DFT results

According to GGA-PBEsol, lanthana (La2O3) (space group R-3c) has an elastic constant C33 of 102.8 GPa, an elastic constant C44 of 39.05 GPa, a Poisson's ratio (Hill average) of 0.327, a longitudinal speed of sound in a polycrystal of 5.058 km/s, a transverse speed of sound in a polycrystal of 2.564 km/s and an elastic Debye temperature of 332.1 K. Experiment gives La2O3 (P-3m1) a Debye temperature of 433 K.
At the r²SCAN level, AgAu3 (space group Cmmm) shows a density of states within about 0.2 eV of the Fermi level of 0.281 states/eV per atom, a mean Fermi velocity of 12.56 10⁵ m/s, a Drude plasma energy (mean over directions) of 8.701 eV and a resistivity times mean free path, ρλ (mean over directions) of 9.063 10⁻¹⁶ Ω m².
At the r²SCAN level, CdMnTe2 (space group Pmm2) (remark: not the ground state; without LO-TO splitting) shows a highest zone-center phonon frequency of 196 cm-1.
At the r²SCAN level, Ag3AuLa2 (space group Pmm2) (at 4 GPa) shows a volume of 23 Å³/atom.